We ran DFT-LDA on GeSc₂TiO₆ [R3, #146] (+1% biaxial strain in the (0001) plane) and found that its relative change in the (0001) interplanar spacing is -1.309 %.